Calculated properties

crystal  space group  system  functional  result
Mn2NiGe  P4/mmm  -  LDA  density of states within about 0.4 eV of the Fermi energy 0.905 states/eV per atom; spin polarization ratio near the Fermi energy -40.00 %; largest local spin magnetic moment μ_spin 3.145 μ_B
SrSc2In3  P4/mmm  -  HISS  density of states within about 0.4 eV of the Fermi energy 0.480 states/eV per atom
Fe9Co2Pt  P4/mmm  -  MS-B86bl  density of states within about 0.4 eV of the Fermi energy 0.545 states/eV per atom; spin polarization ratio near the Fermi energy -23.49 %; largest local spin magnetic moment μ_spin 2.810 μ_B
Zr2Pd9Cu  P4/mmm  -  r2SCAN  density of states within about 0.4 eV of the Fermi energy 0.588 states/eV per atom
MgTi5  P-6m2  -  vdW-DF3-opt2  density of states within about 0.4 eV of the Fermi energy 1.248 states/eV per atom
ScRuSi  P-62m  bismuth-for-silicon substitution (9-fold site), 1 of 9 replaced  HSE06  density of states within about 0.4 eV of the Fermi energy 0.181 states/eV per atom
Zr2RuGe2  P4/mbm  neutral hydrogen in an interstitial position, 30-atom simulation cell  HSE12s  density of states within about 0.4 eV of the Fermi energy 0.231 states/eV per atom
CaPt2O4  P42/mmc  neutral Pt vacancy, 28-atom cell  r²SCAN+SOC  density of states within about 0.4 eV of the Fermi energy 0.631 states/eV per atom
A15 Nb3Ge  -  antimony-for-niobium substitution, 1 of 24 replaced  HSEsol  density of states within about 0.4 eV of the Fermi energy 0.624 states/eV per atom
Ba2Pt3CuGe4  C222  nickel-for-platinum substitution (4-fold site), 1 of 9 replaced  r2SCAN  density of states within about 0.4 eV of the Fermi energy 0.488 states/eV per atom
Y4InS2  P21/m  neutral Y vacancy (4-fold site), 28-atom cell  HSE06  density of states within about 0.4 eV of the Fermi energy 0.466 states/eV per atom
FeNi2  P-62m  -  AM05  density of states within about 0.4 eV of the Fermi energy 1.004 states/eV per atom; spin polarization ratio near the Fermi energy -42.61 %; largest local spin magnetic moment μ_spin 2.635 μ_B
Y8P3Se4S  R-3m  neutral missing yttrium atom (next to 2 P, 1 S and 3 Se), 32-atom simulation cell  MVS  density of states within about 0.4 eV of the Fermi energy 0.303 states/eV per atom
Sn3Ge7C2  Cm  silicon-for-tin substitution (site 1 of 3), 1 of 9 replaced  SCAN+rVV10  density of states within about 0.4 eV of the Fermi energy 0.144 states/eV per atom
MgTi2O4  R3m  S substituting for O (site 4 of 4), 1 in 16  r2SCAN  density of states within about 0.4 eV of the Fermi energy 0.483 states/eV per atom
HfZrNi4  F-43m  neutral missing zirconium atom, 24-atom simulation cell  PBEsol  density of states within about 0.4 eV of the Fermi energy 0.818 states/eV per atom
Co6Al5Ga3  Pm  -  HSE06  density of states within about 0.4 eV of the Fermi energy 0.457 states/eV per atom
PdTeI  P4_2/mmc  bromine-for-tellurium substitution, 1 of 8 replaced  optB86b-vdW  density of states within about 0.4 eV of the Fermi energy 0.483 states/eV per atom
MgAg5Zn2  I4/mcm  -  HSE06  density of states within about 0.4 eV of the Fermi energy 0.238 states/eV per atom
Hf3TaFe4  P4/mmm  -  optB88-vdW  density of states within about 0.4 eV of the Fermi energy 0.685 states/eV per atom; spin polarization ratio near the Fermi energy 37.44 %; largest local spin magnetic moment μ_spin 0.656 μ_B
Y3Zn11  C2/m  neutral oxygen in an interstitial position, 28-atom simulation cell  r2SCAN  density of states within about 0.4 eV of the Fermi energy 0.382 states/eV per atom
Nb3B2  P4/mbm  Au substituting for Nb (6-fold site), 1 in 18  HSE06  density of states within about 0.4 eV of the Fermi energy 0.280 states/eV per atom
SrCu3Ge2  C2/m  -  r2SCAN  density of states within about 0.4 eV of the Fermi energy 0.383 states/eV per atom
NbVW  Imma  neutral V vacancy, 36-atom cell  HSE06  density of states within about 0.4 eV of the Fermi energy 0.446 states/eV per atom